Task: estimate the r2SCAN result for Sc incorporated on the Ta sublattice (ScTa) in TaNbMo2C2 in P3m1 (1 in 4).
Answer: density of states within about 0.4 eV of the Fermi level 0.377 states/eV per atom

Task: estimate the HSE06 result for La8Sb3As2S3 in C2/m.
Answer: density of states within about 0.4 eV of the Fermi level 0.301 states/eV per atom, shear modulus (Hill average) 40.24 GPa, Young's modulus (Hill average) 100.6 GPa, energy of mixing from La8As5S3 and La8Sb5S3 in the R-3m structure 30.69 meV/atom, Poisson's ratio (Hill average) 0.250 and longitudinal speed of sound in a polycrystal 4.501 km/s